Calculated properties

formula; system; theory; remark; nearest-neighbour distance from Y [Å]
one Y interstitial in hydrogenated amorphous silicon carbide, a-SiC:H, at 42% H; in the +3 charge state, mean over the most stable site of each cell; DFT-r2SCAN; "this method missed its lab check; the glass is a bond-switching model"; 2.10